{"compound": "WTaRe2Te8", "space_group": "Imm2", "method": "r2SCAN+rVV10", "atomic volume [Å3/atom]": 26.1}
{"compound": "ordered Zr0.5Ti0.5Ta6W", "space_group": "Fm-3", "system": "+2% strain applied along the [110] axis", "method": "EAM (force field)", "E_strain [meV per atom]": 2.834, "uniaxial stress σ (positive in tension) [GPa]": 2.495}
{"compound": "NiAs-type PtSn", "space_group": "P63/mmc", "method": "TM", "DOS within ~0.2 eV of EF [states/eV per atom]": 0.355, "average band velocity magnitude at EF [10⁵ m/s]": 10.03}
{"compound": "mawsonite (Cu6Fe2SnS8)", "system": "(001) in-plane biaxial strain of +3%", "method": "HSE06", "remark": "not the ground state; doubtful: the run may have ended in a false, metastable or unconverged electronic or spin state", "magnetic moment [μB per atom]": 0.44}
{"compound": "ordered Cs0.5Li0.5O4Br0.5Cl0.5", "space_group": "R3m", "method": "MN12-SX", "computed min. direct gap [eV]": 5.208, "median photon energy of the optical transitions [eV]": 13.72}
{"compound": "Na2AgTl3S6", "space_group": "C2/m", "system": "(001) in-plane biaxial strain of +1.5%", "method": "SCAN+rVV10", "computed bandgap energy [eV]": 0.26}
{"compound": "Ti3Si5C8", "space_group": "P3m1", "system": "(11-20) in-plane biaxial strain of +2%", "method": "GGA-PBEsol", "E_strain [meV per atom]": 10.91, "average of the two in-plane principal stresses (tension taken as positive) [GPa]": 8.013}
{"compound": "SnPbGe3Si", "space_group": "Cm", "system": "Cm chemical order, 71% hetero-pairs", "method": "r²SCAN", "lattice parameter a [Å]": 14.09, "lattice parameter b [Å]": 4.210, "c-axis lattice parameter [Å]": 6.037, "mass density [g/cc]": 5.868, "⟨dNN⟩ [Å]": 2.528}
{"compound": "Y3Pd2In3", "space_group": "P-62m", "system": "-2.4% biaxial strain in the (0001) plane", "method": "r²SCAN", "lattice parameter a [Å]": 7.496, "c-axis lattice parameter [Å]": 3.782, "mass density [g/cc]": 7.435, "⟨dNN⟩ [Å]": 2.939, "min. Y–1NN distance [Å]": 2.944, "distance from yttrium to the furthest atom in its first coordination sphere [Å]": 2.944}
{"compound": "C7H8O2Te", "space_group": "P-1", "method": "HSE06+D3", "distance from oxygen to the furthest atom in its first coordination sphere [Å]": 1.422}
{"compound": "Hf2CrMoN2", "space_group": "Amm2", "method": "GGA-PBEsol", "atomic volume [Å3/atom]": 12.9}
{"compound": "TiAu5As", "space_group": "P4/mmm", "method": "GGA-PBEsol", "magnetic moment [μB per atom]": 0.06}
{"compound": "ordered WFe3Si0.5Ge1.5", "space_group": "I4mm", "system": "(001) in-plane biaxial strain of -1.2%", "method": "r²SCAN", "strain component in the direction normal to (001) [%]": 1.091}
{"compound": "Zr4N4AtI3", "space_group": "Amm2", "method": "r2SCAN+D3(BJ)", "mass density [g/cc]": 5.700, "⟨dNN⟩ [Å]": 2.426}
{"compound": "CuSn6Sb2", "space_group": "P-62m", "method": "r²SCAN", "atomic volume [Å3/atom]": 26.3}
{"compound": "Cu2ZnGeS4", "space_group": "P1", "method": "PET-MAD-S 1.6 (machine-learned potential)", "atomic volume [Å3/atom]": 18.6}
{"compound": "Sb2InSn", "space_group": "P4/mmm", "system": "(001) in-plane biaxial strain of -2%", "method": "GGA-PBEsol", "remark": "doubtful: the k-mesh, or the interpolation on it, may be too coarse", "DOS within ~0.2 eV of EF [states/eV per atom]": 0.486, "average band velocity magnitude at EF [10⁵ m/s]": 9.071}
{"compound": "HfNb2P", "space_group": "Cmcm", "system": "at 15 GPa", "method": "BEEF-vdW", "atomic volume [Å3/atom]": 16.2}
{"compound": "Hf2Sn3S4Se6", "space_group": "P3m1", "system": "+1.5% biaxial strain in the (0001) plane", "method": "TASK", "mh* (harmonic average over directions) [m_e]": 0.357}
{"compound": "Ti5Al", "space_group": "P-62m", "method": "HSE12s", "DOS within ~0.2 eV of EF [states/eV per atom]": 0.529}
{"compound": "ordered Cs0.25K0.25Na0.5ZnP", "space_group": "I4mm", "method": "GGA-PBEsol", "E_f [eV per atom]": -0.38}
{"compound": "ZrAu2Al", "space_group": "P63/mmc", "system": "-2.4% biaxial strain in the (0001) plane, other dimensions held", "method": "EAM (force field)", "E_strain [meV per atom]": 15.50, "average of the two in-plane principal stresses (tension taken as positive) [GPa]": -5.622}
{"compound": "AgCuInGaSe4", "space_group": "I-4", "method": "PET-OMat-S (machine-learned potential)", "E_f [eV per atom]": -0.44}
{"compound": "pyrochlore potassium tantalate", "method": "GGA-PBEsol", "mh* (harmonic average over directions) [m_e]": 1.306}